DFT results

Ir2Al3 in P-3m1, neutral Kr interstitial, 45-atom cell, Al-rich | PET-OMat-S (machine-learned potential) | formation enthalpy 3.63 eV
hexagonal In$_{2}$SeS in P6$_{3}$mc | HISS | computed largest spacing between adjacent energy levels near the Fermi level 1.769 eV | computed energy of the lowest unoccupied state relative to the highest occupied state 1.769 eV